Calculated properties

bare (0001) face of ruthenium, reaction HCOOH → O2CH* + H* (by O-H scission), in-plane cell area 1.01 nm², pressure of the gas 10 Pa by transition-state theory on optB88-vdW//r2SCAN+rVV10 (remark: r2SCAN+rVV10 missed its lab check on sticking probabilities; with estimated vibrations) → Arrhenius activation energy for reaction from the adsorbed state (250 °C) 0.18 eV, log10 of the rate constant from the adsorbed state in s⁻¹ at 250 °C 11.7, log10 of the backward rate constant (s⁻¹) at 250 °C 2.0, log10 of the reaction probability per impingement at T = 250 °C 0.0
(3-aminopropyl)triethoxysilane adsorbed on Si(100)-(2×1), with one H on each dimer atom, non-dissociative adsorption, θ = 0.42 nm⁻² by r2SCAN+rVV10 (remark: not checked against measurements) → adsorption energy E_ads (negative = exothermic) -0.64 eV
atomic C overlayer on the Si-terminated (112) plane of WSi2 with tetragonal crystal structure, lateral cell area: 1.24 nm² by rev-vdW-DF2 (remark: the surface itself rearranges) → work function of the adsorbate-covered surface at 9.6 per nm² 4.81 eV, Δq_Bader per adsorbate (mean, negative for electron gain) at 9.6 nm⁻² -2.12 e
adsorbate-free Mo (110) facet, C atom (in C2H5; bonded to 3 H and C, and to Mo of the surface; one of 2 alike) of the adsorbed product of the step ZnEt* → Zn* + Et* (earlier: ZnEt2 dissociates at its bond to Et), adsorbate coverage of 0.89 per nm² by r2SCAN on r2SCAN+rVV10 geometries (remark: the product may have lower forms) → ground-state partial charge on C from Bader analysis -0.04 e, final-state Bader charge of C, including the core-hole charge -1.12 e, adsorbate Bader electron gain in the core-hole state (overstates charge transfer) 0.62, initial-state ΔBE(C 1s) range across like atoms (max − min) 0.13 eV
InGaZnO4 in the amorphous phase, O atom (neighbours Ga at 1.86 Å (which has 5 O), Ga at 2.01 Å (5 O), In at 2.11 Å (5 O); H at 2.21 Å; 2.21 Å from the defect) at an O vacancy holding one H (charge -1; as H on metal; the missing O was bonded to 1 In, 1 Ga and 1 Zn; nearest metals In at 1.5 Å, Ga at 1.6 Å, Ga at 2.6 Å, Ga at 3.5 Å and Ga at 3.6 Å) by DFT-r2SCAN (remark: such values missed their lab check; a learned potential made the glass; the structure isn't a minimum in HSE06; metals trap two of the electrons, and in HSE06 such forms are almost never as stable as charge +1; the sign means little, as η is near 1) → ¹⁷O quadrupolar coupling constant C_Q -2.85 MHz, η (EFG) 0.94
process e⁻ + P(SiH3) → P⁻ + SiH3 (DEA, gas phase) by B2GP-PLYP-D3(BJ)//ωB97X-D3(BJ) (remark: not checked against measurements) → minimum energy thermochemically required for the reaction at 0 K 1.93 eV
bare TiN(100) + 5.6 O/nm², recoil ejection of O from the surface, PKA: outermost O with 2 O–Ti bonds to the surface, direction: outward normal, cell: 0.71 nm², temperature: 0 K by r2SCAN molecular dynamics (remark: not checked against measurements) → energy threshold for recoil-induced ejection (E_thr) 9.62 eV, ratio of threshold recoil energy to frozen-atom removal energy 1.12
amorphous Al2O3 with 7.2 OH per nm², reaction [C4H9O3P]H* + Mo(NtBu)2(NMe2)2 → [C4H9O3P]Mo(NtBu)2(NMe2)* + HNMe2 (Mo(NtBu)2(NMe2)2 = bis(tert-butylimido)bis(dimethylamido)molybdenum) at a full inhibitor layer of butylphosphonic acid (bound by BuPO3H2 + OH* → PC4H10O3* + H2O; 5.4 per nm²), 1.11 nm² cell, gas at 10 Pa by transition-state theory on rev-vdW-DF2//r2SCAN+rVV10 (remark: not checked against measurements; a chelated product may be lower; one patch of a glass that a learned potential made; the reference layer relaxed to a lower form; the slab has a lower form; with estimated vibrations) → log10 of the backward rate constant (s⁻¹) at 250 °C 10.9, Arrhenius activation energy for desorption of the gaseous product at 250 °C 0.14 eV, 250 °C desorption rate constant of the gaseous product, as log10(k/s⁻¹) 12.2
substitutional F on the O site in amorphous In-Ga-O (In:Ga = 1:1), charge -1, as a fluoride ion, with two electrons trapped near it, with F bonded to In at 2.17 Å, In at 2.44 Å by DFT-r2SCAN (remark: a learned potential made the glass; in a larger cell the conduction band may take its electrons) → maximum harmonic wavenumber ν̃_max of the defect atoms, host held fixed 305 cm⁻¹, atoms-in-molecules (AIM) charge on that fluorine atom -0.82 e
isolated Ni⁰–Ge⁰ atom pair, lowest electronic state obtained, classical binary collision, repulsive part of the potential only, germanium on nickel at rest, incident energy in the lab frame by scalar-relativistic r2SCAN (remark: not checked against measurements) → stopping cross section due to elastic nuclear collisions at 224 eV 391 eV Å², stopping cross section due to elastic nuclear collisions at 671 eV 753 eV Å², stopping cross section due to elastic nuclear collisions at 2237 eV 1350 eV Å², stopping cross section due to elastic nuclear collisions at 6712 eV 2040 eV Å²
slab model of the monoclinic ZrO2 (011) surface (P21/c, free-standing, 5 cation layers), clean slab by r2SCAN+rVV10 (remark: this method missed its lab check) → percent change in the distance between cation planes 1 and 2 with respect to the bulk (counting from the side with the higher vacuum level) -3.7 %, percent change in the distance between cation planes 2 and 3 with respect to the bulk (counting from the side with the higher vacuum level) -1.2 %, percent change in the distance between cation planes 3 and 4 with respect to the bulk (counting from the side with the higher vacuum level) 5.3 %, percent change in the distance between cation planes 4 and 5 with respect to the bulk (counting from the side with the higher vacuum level) -16.5 %
amorphous oxide with a metal composition of In:Ga:Zn = 3:1:2, Zn atom (neighbours O at 1.94, 2.01, 2.02 and 2.15 Å; nearest metal In at 3.02 Å; 2.1 Å from the defect) at an O vacancy (charge +1; the missing O was bonded to 1 In, 2 Ga and 1 Zn; nearest metals In at 1.8 Å, Ga at 2.1 Å, Zn at 2.1 Å, Ga at 2.2 Å and In at 3.8 Å) by LAK on r2SCAN geometries (remark: not checked against measurements; a learned potential made the glass; it may ionize in a larger cell; the isotropic part lacks core polarization; this form is never the stable one in HSE06) → contact hyperfine coupling to the Zn-67 nucleus 9.1 MHz, principal value of A(⁶⁷Zn) with the smallest magnitude 7.8 MHz, intermediate-magnitude principal value of the ⁶⁷Zn hyperfine tensor 8.4 MHz, principal ⁶⁷Zn HFCC (largest in magnitude) 11.1 MHz
homoepitaxial Ag adatom at a close-packed step on Ag(100) by r2SCAN+rVV10 → step-foot site energy referenced to the terrace -0.319 eV
otherwise H-passivated 4H-SiC(0001) surface with bilayer-high steps, reaction H2O(g) → OH* + H* (dissociative adsorption; OH goes to the Si atom and H to the C atom) at an atom of a step's edge and a top atom bonded to it (bare C and bare Si), lateral cell area of 2.62 nm² by r2SCAN+rVV10 (remark: this method missed its lab check on barriers) → activation energy from the adsorbed state 0.29 eV, saddle-point energy relative to the separated reactants -1.02 eV, E_a,rev 3.01 eV
silanol-terminated SiO2 (α-cristobalite, (101) face) with 4.9 single ≡Si–OH sites per nm², Ir atom (in C8H12Ir; bonded to 4 C, and to 2 O of the surface) of the adsorbed product of the step O-H* + Ir(EtCp)(cod) → O-Ir(cod)* + EtCpH (cod = 1,5-cyclooctadiene), adsorbate coverage of 0.61 per nm² by r2SCAN+rVV10 (remark: the product may have lower forms) → smallest bond length d(Ir–C) 2.06 Å, maximum Ir–C bond length 2.10 Å, length of the shortest bond from iridium to surface oxygen 2.06 Å, longest Ir–O bond length to the surface 2.24 Å, vertical distance above the highest heavy atom of the adsorbate-free surface 1.1 Å
fcc Cu(111) leads across roughly 10 Å of liquid-quenched W2B, mean of 3 small samples, listed from the bottom up, close-packed rows parallel, the two leads aligned by r2SCAN + Landauer transport (remark: this method missed its lab check on sharp joins of pure metals; a learned potential made the glass; the film has reacted with the leads) → AR 2.29 fΩ m²